Calculated properties

According to rev-vdW-DF2, Zn(C2H5)2* → Zn(C2H5)* + C2H5* on Ru(0001) precovered with 5.9 Cl atoms/nm² (lateral cell area: 1.02 nm²) (remark: this method missed its lab check on clean surfaces' barriers; no saddle was found on the path; the clean surface's value is doubtful) has an energy of the proposed path's top less that on the clean surface, both relative to the gas of 0.19 eV. At the transition-state theory with Eckart tunneling on ωB97M-V//ωB97X-D3(BJ) level, the gas-phase reaction Al(C2H5)2F + HF → Al(C2H5)F2 + C2H6 (remark: this method missed its lab check on rates; overstated, as the saddle lies below the reactants) shows a log10 of the rate constant in cm³ molecule⁻¹ s⁻¹ (100 °C, high-pressure limit) of -10.6, a log10 of the rate constant in cm³ molecule⁻¹ s⁻¹ (200 °C, high-pressure limit) of -11.1, a log10 of the rate constant in cm³ molecule⁻¹ s⁻¹ (300 °C, high-pressure limit) of -11.5 and a log10 of the rate constant in cm³ molecule⁻¹ s⁻¹ (400 °C, high-pressure limit) of -11.7.